{"compound": "SbTeI", "space_group": "P3m1", "experiment": "SbTeI (phase not stated): optical gap = 1.25 eV (along c, light polarised E parallel to c)", "method": "DD-RSH-CAM with spin-orbit coupling", "theoretical bandgap energy [eV]": 0.80}
{"compound": "AlBN2", "space_group": "Pmc21", "method": "HSE", "theoretical bandgap energy [eV]": 5.45}
{"compound": "CeBeB", "space_group": "P-62m", "method": "r²SCAN", "theoretical bandgap energy [eV]": 0.00}
{"compound": "Cu2ZrCl6", "space_group": "C2/m", "method": "r²SCAN+rVV10", "theoretical bandgap energy [eV]": 2.00}
{"compound": "YbRuH3", "space_group": "Pm-3m", "method": "r²SCAN", "theoretical bandgap energy [eV]": 0.00}
{"compound": "PbPd(CO3)2", "space_group": "P-1", "method": "HSE", "theoretical bandgap energy [eV]": 3.39}
{"compound": "hafnium molybdate (HfMo2O8)", "space_group": "I-4m2", "method": "HSE", "theoretical bandgap energy [eV]": 3.93}
{"compound": "InHfCl4F", "space_group": "C2/m", "method": "HSE", "theoretical bandgap energy [eV]": 3.53}